Simulation summary

single Mo adatom on Mo(110) with the in-plane lattice expanded by 3% in both directions by transition-state theory on PBEsol with r2SCAN+rVV10's prefactor (remark: not checked against measurements) -> surface-diffusion hop rate per path, lowest-barrier direction, 25 °C 76 s⁻¹, surface-diffusion hop rate per path, lowest-barrier direction, 100 °C 9200 s⁻¹, surface-diffusion hop rate per path, lowest-barrier direction, 250 °C 2.2e+06 s⁻¹, surface-diffusion hop rate per path, lowest-barrier direction, 400 °C 4.6e+07 s⁻¹
amorphous Ga-Zn-O with Ga:Zn = 1:1, H atom (neighbours Zn at 1.77 Å (which has 3 O), Zn at 1.87 Å (4 O); nearest O at 2.51 and 2.60 Å) with the most spin in its sphere at interstitial H (charge 0; as H on metal; nearest metals Zn at 1.8 Å, Zn at 1.9 Å, Zn at 3.0 Å, Ga at 3.2 Å and Zn at 3.3 Å) by HSE06 on r2SCAN geometries (remark: a learned potential made the glass; the structure isn't a minimum in HSE06; this form is never the stable one in HSE06) -> integrated s spin density within the atom's PAW sphere 0.234 electrons
gas-phase silylation CoCp(CO)2 + SiH4 → Co(SiH3)(CO)2 + CpH by PW6B95-D3(BJ) on a saddle from the learned potential OrbMol-v2 (remark: not checked against measurements; DFT didn't confirm this saddle) -> electronic energy change from the separated reactants to the transition structure on the singlet potential energy surface 201.2 kJ mol⁻¹
β-gallium oxide in C2/m, Ga-site vacancy, charge +2, spin 3/2, on the Ga site with 4 O at a mean 1.84 Å, about C1 symmetry, nucleus: O with 1 O at 1.31 Å, 6.47 Å from the atom with the most spin by r2SCAN on HSE06 geometries (remark: a lower, rearranged state exists; the state is in doubt; the ground state is unsure) -> ¹⁷O NQCC 15.9 MHz, net unpaired spin inside the atomic Voronoi polyhedron 0.611 electrons